First-principles data

| Compound | Symmetry | Case | Method | Calculated smallest direct gap [eV] | measured |
|---|---|---|---|---|---|
| Br2CaO4 | Ccce | - | DD-RSH-CAM | 5.502 | - |
| pyrite-type ruthenium disulfide | Pa-3 | P = 6 GPa | GLLB-SC | 2.186 | RuS2 (Pa-3) at ambient pressure: smallest direct gap = 1.85 eV |
| BaLaAuS3 | Cmcm | - | PBEsol | 1.730 | - |
| I4InNaRb2 | P2/m | - | HSE06 | 3.597 | - |
| GaH12NSn3 | R3m | - | HSE06+D3 | 4.905 | - |
| ordered Mg0.8Zn0.2O | R-3m | - | HSE06 | 5.291 | - |
| ordered Ge0.25Si0.75 | P-6m2 | -1% (0001) biaxial strain | r2SCAN-L | 1.139 | - |
| silver aluminum selenide | P3m1 | - | HSE06 | 1.989 | AgAlSe2 (chalcopyrite, I-42d): band gap = 2.55 eV |
| BInNP | R3m | - | HSEsol | 0.897 | - |
| ordered In0.4Al0.6As0.6P0.4 | R3m | P = 3 GPa | PBEsol | 1.537 | - |
| Al3AsP2 | I-4m2 | - | LDA | 1.764 | - |
| ordered MgS0.25Se0.75 | Pm-3m | under uniaxial strain of -0.8% in the [110] direction | PBEsol | 1.852 | - |